Calculated properties

DFT-PBE run on HfSiO4 (P-421m, No. 113), (100) face, thickness t = 9.0 Å (remark: doubtful: it includes the strain energy of another functional's geometry) finished: γ_surf = 0.46 J/m^2
BLYP run on WRuSi (P31m, No. 157), neutral tungsten-on-silicon antisite defect (W_Si) (3-fold site), 27-atom supercell, referenced to the pure elements (remark: doubtful: it includes the strain energy of another functional's geometry) finished: energy of formation = 2.03 eV